First-principles data

Calculations on tetragonal KMgSb (space group P4/nmm) with r²SCAN+rVV10 yield an average phonon frequency of the K atoms of 106 cm⁻¹, an average phonon frequency of the Mg atoms of 212 cm⁻¹ and an average phonon frequency of the Sb atoms of 98 cm⁻¹.
Calculations on orthorhombic CaO4Ti2 (space group Cmcm) with r²SCAN+U yield an average phonon frequency of the Ca atoms of 240 cm⁻¹, an average phonon frequency of the Ti atoms of 282 cm⁻¹ and an average phonon frequency of the O atoms of 425 cm⁻¹.
With DFT (r2SCAN), we obtain for cubic BaO3Ta (space group Pm-3m) an average phonon wavenumber of 306 cm⁻¹, a Debye temp. (from avg. phonon frequency) of 587 K, a largest phonon band gap of 78 cm⁻¹, a zero-point vibrational energy of 56.9 meV per atom and a heat capacity per unit mass at constant volume and 298 K of 0.277 kJ/(kg K).
With DFT (r2SCAN), we obtain for cubic Li3Bi (space group Fm-3m) an average phonon frequency of the Li atoms of 265 cm⁻¹ and an average phonon frequency of the Bi atoms of 65 cm⁻¹.